We ran RPBE//rev-vdW-DF2 on NH2(ads) on PhEt/Ru(0001) (PhEt coverage 1.3 nm⁻²) (1.59 nm² cell, PhEt: ethylbenzene) (remark: the same calculation in rev-vdW-DF2 missed its lab check on clean surfaces) and found that its ΔE_form (ref. NH3(g) and H2(g)) is -0.01 eV. We ran r²SCAN+rVV10//rev-vdW-DF2 on Rh(cyclo[C(CHCH3)CHCHCHCH]) adsorbed on Rh(211) (remark: the same calculation in rev-vdW-DF2 missed its lab check; the slab's lower magnetic state isn't used) and found that its formation energy referenced to solid Rh and gas-phase CH4 and H2 is 5.46 eV.